r2SCAN+rVV10 predicts that Mn2PtAl2 (space group C2/m, no. 12) has a ρ_calc of 8.49 g/cm3, a formation energy ΔEcp relative to the most competing phases of 87 meV/atom, a cohesive energy of 4.64 eV/atom and a density of states at the Fermi level of 0.40 per eV per atom.